Formula	Space group	Case	Functional	Density of states N(E) averaged over approximately EF ± 0.2 eV [states/eV per atom]
CaCdPb(10-10)	No. 189	film thickness 20.0 Å	r2SCAN	0.246